* Si, Sb_Si–Au_Si, total magnetic moment 2 μB for q = 0 and 1 μB for q = -1: DFT-r2SCAN (remark: the spin is unsure; from an extrapolated curve; such values missed their lab check) lattice relaxation energy in charge state -1, starting from the relaxed structure of charge state 0 0.13 eV, S_HR in charge state -1, from the geometry of charge state 0 10